First-principles data

When ZrTa4C5 (space group R-3m) is calculated with DFT-PBEsol, the electronic DOS in a window of about ±0.2 eV centered on the Fermi energy is 0.278 states/eV per atom.